Calculations on Hf substituting for Mg (HfMg) in Mg2SiO4 in Fd-3m, no. 227 (1 out of 8) with DFT-LDA yield a calculated widest DOS gap near the Fermi level E_F of 3.857 eV and a calculated gap between the highest occupied and lowest unoccupied levels of 0.639 eV. Experiment gives undoped Mg2SiO4 (forsterite, olivine, Pnma) a band gap of 8.8 eV (approximate). Calculations on P substituting for Se (PSe) in a sheet of HfPtS3Se (P doping level: 25%) with HSEsol yield a calculated widest DOS gap near the Fermi level E_F of 1.416 eV, a calculated gap between the highest occupied and lowest unoccupied levels of 1.416 eV, a total magnetization of the cell of 1 μB and a largest local magnetic moment (spin contribution) of 0.330 μB.